* reaction Ir(CH2CHCHCH2)(Cp)* → Ir(Cp)* + CH2CHCHCH2* on Ir(211) precovered with 7.7 O per nm², A = 1.82 nm²: rev-vdW-DF2 (remark: this method missed its lab check on clean surfaces' barriers) activation barrier from the adsorbed reactant 0.77 eV, energy of the transition state relative to the gas-phase reactant -1.56 eV, energy of the transition state less that on the clean surface, both relative to the gas 2.74 eV
* (111) face of bare aluminum, ordered monolayer of the amine C6H7N (R-NH2 → RNH2*, R = phenyl), grafting density 3.63 molecules/nm², 1 per simulation cell: r²SCAN+rVV10 on rev-vdW-DF2 geometries (remark: not checked against measurements; a thicker slab binds a little more weakly) reaction energy per molecule (from the uncoated surface and the gas, negative if favourable) -0.84 eV
* Sc-doped CaTiO3 perovskite with 1 Sc on Ti sites and 1 interstitial hydrogen per 8 f.u., most favorable arrangement found, cell and ions relaxed, space group P1, pseudo-cubic axes with a ≤ b ≤ c, monodomain fixed-strain response at 0 K: DFT-PBEsol (remark: the same calculation in r2SCAN+rVV10 missed its lab check; the cell is polar, so this may be a frozen ferroelectric's response; r2SCAN+rVV10 overestimates undoped CaTiO3's permittivity) permittivity between fields of ±1 MV/cm (along b) 108, polarization induced by 1 MV/cm (along b, in the stiffer sense) 9.28 μC/cm², energy density stored at 1 MV/cm (along b, in the stiffer sense) 3.65 J/cm³, polarization induced by 1 MV/cm (along b, in the softer sense) 9.70 μC/cm², energy density stored at 1 MV/cm (along b, in the softer sense) 3.81 J/cm³
* amorphous SiO2 with 4.1 OH per nm², band of the umbrella of CH3 bonded to C (mixed with the wag of CH2 bonded to C and N; 2 modes per cell) at the reacting site before the step O-H* + (O)2Hf(NEtMe)2* → (O)3Hf(NEtMe)* + HNEtMe (earlier: Hf(NEtMe)4 binds at O-H and loses NEtMe as HNEtMe, then the grafted group loses NEtMe as HNEtMe to another O-H), 1.5 nm² cell: rev-vdW-DF2 (remark: not checked against measurements; one small patch, and a learned potential made the glass) infrared intensity (per cell, field normal to the surface) 2.4 km/mol
* the reaction HCHO* → CH2* + O* on Ru(0001) precovered with 1.9 (Cp) per nm², 1.59 nm² cell: optB88-vdW//rev-vdW-DF2 (remark: the same calculation in rev-vdW-DF2 missed its lab check on clean surfaces' barriers; any barrier to entering the layer is left out) energy of the transition state relative to the gas-phase reactant -0.50 eV
* monoclinic ZrO2, Ti_Zr-O_i complex, charge 0, atom: O with 1 O at 1.48 Å and 3 Zr at 2.12 to 2.71 Å, part of the defect: PBEsol ΔSCF on r²SCAN geometries (remark: such values missed their lab check) core-level O 1s binding-energy shift (relative to the mean over O's sites in the perfect crystal) 1.92 eV
* In substituting for Al at the (211) twin boundary in θ-CuAl2, one solute atom per 0.74 nm²: RPBE (remark: not checked against measurements) segregation energy from a substitutional site in bulk CuAl2 (negative if bound) (most stable site) -0.18 eV
* SiH2Cl on the Co/Si-terminated (100) surface of CoSi at an initial PF3 coverage of 4.3 nm⁻², A = 1.17 nm²: rev-vdW-DF2 (remark: this method missed its lab check on clean surfaces) formation energy (against SiH4(g), HCl(g) and H2(g)) -1.64 eV, change in adsorption energy from the clean surface (positive if weaker) 0.64 eV
* gaseous ZrCl3(OPh), name: trichloro(phenoxo)zirconium: binary-encounter-Bethe (BEB) theory on G0W0 levels//ωB97X-D3(BJ) (remark: not checked against measurements) total electron-impact ionization cross section at 70 eV 29.1 Å², total electron-impact ionization cross section at 100 eV 28.2 Å², total electron-impact ionization cross section at 200 eV 22.3 Å², total electron-impact ionization cross section at 500 eV 13.0 Å², total electron-impact ionization cross section at 1000 eV 7.87 Å²
* (-111) HfF4, reaction Hf* + 4 F* + H(Me2amd)(g) → Hf vacancy + HfF3(Me2amd)(g) + HF(g) (Me2amd = N,N'-dimethylacetamidinate) at a top Hf atom (originally bonded to 6 F), cell area 1.78 nm²: HSE06-D3(BJ)//r²SCAN+rVV10 (remark: r2SCAN+rVV10 missed its lab check on which materials etch) overall reaction energy per atom removed 2.93 eV
* otherwise H-covered Si(110), band of the antisymmetric deformation of CH3 bonded to Ga (mixed with the antisymmetric deformation of CH3 bonded to Si; 4 modes per cell) at the reacting site after the step Ga(CH3)3(g) → Ga(CH3)2* + CH3* (at two bonded surface atoms (bare Si and bare Si)), 1.3 nm² cell: DFT-PBEsol (remark: the product may have lower forms) harmonic wavenumber (intensity-weighted mean) 1371 cm-1
* amorphous gallium-zinc oxide (2:1 Ga:Zn), 96 O atoms, pristine, quenched model 6: DFT-r2SCAN (remark: not checked against measurements; a learned potential made the glass) standard deviation over atoms of the initial-state O 1s shift 0.35 eV, lowest initial-state O 1s binding-energy shift (relative to their mean) -0.95 eV, highest initial-state O 1s binding-energy shift (relative to their mean) 0.83 eV
* amorphous In-Ga-Zn oxide (In:Ga:Zn = 3:2:1), In atom (bonded to 5 O; 3.17 Å from the defect) at an O vacancy holding two H (charge 0; as two H on metals; the missing O was bonded to 1 In, 1 Ga and 1 Zn; nearest metals Ga at 1.8 Å, Zn at 1.9 Å, In at 2.2 Å, Ga at 3.2 Å and Ga at 3.5 Å): LAK on r²SCAN geometries (remark: such values missed their lab check, which had only other elements; a learned potential made the glass) quadrupole coupling C_Q of ¹¹⁵In -242 MHz
* clean (111) surface of rhodium, Al atom (bonded to 3 N, and to 3 Rh of the surface) of intact adsorbed Al(NMe2)3, at a coverage of 1.01/nm²: r²SCAN ΔSCF on r²SCAN+rVV10 geometries (remark: not checked against measurements) core-level Al 2p3/2 binding-energy shift (relative to Al bonded to 3 N in gaseous Al(NMe2)3, after adding the adsorbate-free surface's work function) -0.15 eV, initial-state part of the Al 2p3/2 shift (relative to Al bonded to 3 N in gaseous Al(NMe2)3, after adding the adsorbate-free surface's work function) 2.28 eV, final-state (screening) part of the Al 2p3/2 shift (relative to Al bonded to 3 N in gaseous Al(NMe2)3, after adding the adsorbate-free surface's work function) -2.43 eV
* anatase TiO2 (space group I4_1/amd, #141), Sn_Ti center: DD-RSH-CAM (remark: this charge state isn't settled) distance from the Sn atom to its nearest neighbour, O (charge +2) 1.97 Å, displacement of the Sn atom from the lattice site (charge +2) 0.13 Å
* amorphous indium-gallium oxide (1:2 In:Ga), O vacancy holding one H (charge 0; as H on metal; the missing O was bonded to 1 In and 2 Ga; nearest metals Ga at 1.7 Å, In at 2.1 Å, Ga at 2.4 Å, In at 3.0 Å and Ga at 3.6 Å): LAK on r²SCAN geometries (remark: not checked against measurements; a learned potential made the glass; it may ionize in a larger cell; this form is never the stable one in HSE06) standard deviation of the whole ESR pattern from In, Ga and H hyperfine splittings 627.8 mT, standard deviation of the whole ESR pattern from In, Ga and H hyperfine splittings (without the nucleus that adds most) 61.6 mT, participation ratio of the spin (as a share of a cell of about 180 atoms) 0.030
* SiMe3(NMe2) adsorbed on hydroxylated MgO(111), with 13.1 bridging OH per nm², undissociated, 1.09 molecules/nm²: r²SCAN+rVV10 net Bader charge on the adsorbate 0.01 e, vacuum level shift on adsorption -0.04 eV
* zinc-blende ZnS (space group F-43m), interstitial H, net spin 0 μB at charge +1 and 1 μB at charge 0: DD-r²SCAN (remark: a lower electronic state was found; one charge is never the lowest (negative U); one vibration describes it poorly; from an extrapolated curve; such barriers missed their lab check, and real ones can be far lower) classical capture barrier from the configuration-coordinate curves (electron capture at charge +1) 0.07 eV
* MgAl2O4 spinel (space group Fd-3m), W on Mg's site: DD-RSH-CAM distance from the W atom to its nearest neighbour, O (charge +1) 1.91 Å, displacement of the W atom from the lattice site (charge +1) 0.32 Å, distance from the W atom to its nearest neighbour, O (charge 0) 1.94 Å, displacement of the W atom from the lattice site (charge 0) 0.32 Å, distance from the W atom to its nearest neighbour, O (charge -2) 1.99 Å, displacement of the W atom from the lattice site (charge -2) 0.49 Å
* bare Pt(111), N atom (in FN; bonded to F, and to Pt of the surface) of reacted NF3 (split into FN (on Pt) and 2 × F (on Pt)), coverage 0.94 per nm²: RPBE ΔSCF on r²SCAN+rVV10 geometries (remark: its lab check passed, but had no case like this; other products may be lower) core-level N 1s binding energy (from the Fermi level, calibrated to one measured line) 398.24 eV
* Al(CH3) adsorbed on Al-terminated D023-ZrAl3(110): RPBE//rev-vdW-DF2 (remark: the same calculation in rev-vdW-DF2 missed its lab check) formation energy (against Al(s), CH4(g) and H2(g)) 0.35 eV
* HfO2 (space group Pca21), Y on Hf's site next to a vacancy of O, in its lowest form at each charge: DFT-HSE06 (remark: the supercell may bias an open shell's anisotropy; not checked against measurements) transition level above the valence band top at a hydrostatic volume change of -1.5% (+1/0) 3.867 eV, transition level above the valence band top at a hydrostatic volume change of +1.5% (+1/0) 3.910 eV, transition level above the valence band top at -2% biaxial strain in the (001) plane (+1/0) 3.871 eV, transition level above the valence band top at +2% biaxial strain in the (001) plane (+1/0) 3.901 eV, transition level above the valence band top at -1% strain under uniaxial stress along [100] (+1/0) 3.870 eV, transition level above the valence band top at +1% strain under uniaxial stress along [100] (+1/0) 3.907 eV
* rutile SnO2 (space group P42/mnm), Sb on Sn's site next to Zn on Sn's site, charge 0, spin 1/2, about Cs symmetry, nucleus: Sn with 6 O at 2.01 to 2.08 Å, 4.69 Å from the atom with the most spin: DFT-HSE06 net spin on the atom (in its Voronoi cell) 0.000 electrons
* Cu2Al3 (space group P-3m1), randomly placed Al vacancies, 6.0 per 100 lattice sites, or 10% of the Al sites: r²SCAN on PBEsol geometries density of states at the Fermi level 0.21 states/(eV atom)
* (0001) surface of β-Si3N4 terminated by NH2 (6.0 nm⁻²) and NH (6.0 nm⁻²), etch step (*N)2(*NH)SiH + H2O(g) → (*N)2SiH(OH)···*NH2 (H2O adding across the Si-N back bond (to *NH)), in-plane cell area of 1.50 nm²: rev-vdW-DF2//r²SCAN+rVV10 (remark: r2SCAN+rVV10 missed its lab check on barriers) activation barrier (from the adsorbed state) 1.64 eV
* In2O3 with an amorphous structure, O atom (bonded to 4 In; 3.51 Å from the defect) at interstitial H (charge -1; as a hydroxyl; nearest metals In at 2.3 Å, In at 2.6 Å, In at 2.7 Å, In at 2.9 Å and In at 3.0 Å): HSE06 on r²SCAN geometries (remark: such values missed their lab check; a learned potential made the glass; metals trap two of the electrons, and in HSE06 such forms are almost never as stable as charge +1; includes a lasting rearrangement of the glass; the sign means little, as η is near 1) quadrupole coupling C_Q of ¹⁷O 1.44 MHz
* amorphous phase of In-Ga-Zn-O with 1:1:2 cation stoichiometry, O atom (of a hydroxyl; neighbours Zn at 1.99 Å (which has 4 O), In at 2.27 Å (6 O), In at 2.36 Å (6 O); H at 0.967 Å; 0.97 Å from the defect) at interstitial H (charge +1; as a hydroxyl; nearest metals Zn at 2.4 Å, In at 2.6 Å, In at 2.7 Å, Zn at 2.9 Å and Zn at 3.0 Å): r²SCAN with a full core hole (remark: such values missed their lab check; a learned potential made the glass) shift of the onset of the O K-edge absorption (relative to the same atom without the defect) 2.10 eV, shift of the centroid of the O K-edge absorption (relative to the same atom without the defect) 0.68 eV
* zinc-blende GaSb, Pd_i center, μ_i = μ_i(pure element) for every species: rev-vdW-DF2 with HSE06 band edges (remark: an unsure finite-size correction; a lower state may be missing; not checked against measurements) formation energy with Fermi level in mid gap 0.64 eV, most stable charge with Fermi level in mid gap 0.00 e
* HCl-covered Cu2O(111) (2.4 HCl/nm², initially bare), removal of one surface atom as H2O(g), cell area 1.24 nm²: HSE06//r²SCAN+rVV10 (remark: not checked against measurements; a rebuilt layer, which a real surface needn't reach; an upper bound) removal energy (at the easiest site found, with any ligands taken from the surface) 2.17 eV
* amorphous-phase GeSe2, one HCl molecule: r²SCAN+rVV10 (remark: not checked against measurements; a learned potential made the glass; in some cells counted from a lower form of the glass) solution energy at the lowest site (from the free gas, negative if bound, median over 5 cells) -0.45 eV, solution energy at the lowest site with zero-point energy (from the free gas, negative if bound, median over 5 cells) -0.42 eV
* amorphous indium-gallium oxide (1:5 In:Ga), 108 O atoms, pristine, quenched model 4: DFT-r2SCAN (remark: not checked against measurements; a learned potential made the glass) mean initial-state O 1s binding-energy shift (of the 3 bonded to 2 Ga, relative to the mean of all) -0.77 eV, mean initial-state O 1s binding-energy shift (of the 44 bonded to 3 Ga, relative to the mean of all) 0.16 eV, mean initial-state O 1s binding-energy shift (of the 3 bonded to 2 In and 1 Ga, relative to the mean of all) 0.02 eV, mean initial-state O 1s binding-energy shift (of the 6 bonded to 2 In and 2 Ga, relative to the mean of all) 0.02 eV, mean initial-state O 1s binding-energy shift (of the 44 bonded to 1 In and 2 Ga, relative to the mean of all) -0.11 eV, mean initial-state O 1s binding-energy shift (of the 5 bonded to 1 In and 3 Ga, relative to the mean of all) 0.11 eV
* gas-phase oxidative addition Ru(CH3)Cp(CO) + H2O → RuH(CH3)Cp(OH)(CO): PW6B95-D3(BJ)//ωB97X-D3(BJ) (remark: the same calculation in ωB97M-V missed its lab check on activation energies) activation enthalpy at 298 K (from separated reactants, singlet path) 46.0 kJ/mol